* wurtzite AlN in P63mc, Pb on Al's site, charge +1: r²SCAN on-site force constant of Pb (softest direction) 22.7 eV/Å², on-site force constant of Pb (intermediate direction) 24.9 eV/Å², on-site force constant of Pb (stiffest direction) 24.9 eV/Å²
* Si (elemental silicon), substitutional Pb atom, electrically neutral: r²SCAN on-site force constant of Pb (in any direction) 11.6 eV/Å²